First-principles data

Q: What does HSE06 give for Si on La's site next to a vacancy of La in hexagonal La2O3 [P-3m1] (charge -1, spin 1/2, about C1 symmetry, nucleus: La with 7 O at 2.36 to 2.88 Å, 4.56 Å from the atom with the most spin) (remark: this charge is never the stable one; the isotropic part lacks core polarization)?
A: The isotropic ¹³⁹La hyperfine coupling a is 23.9 MHz and the axial ¹³⁹La hyperfine coupling b (A∥ = a + 2b) is 5.41 MHz.